Calculated properties

| compound | space group | theory | remark | result |
|---|---|---|---|---|
| Ba₂SrHf₃O₉ | P4/mmm | HSEsol | - | calculated lowest direct bandgap 5.313 eV |
| In₃AlSb₄ | P3m1 | MS2 | doubtful: it includes the strain energy of another functional's geometry | enthalpy of formation -0.1 eV per atom |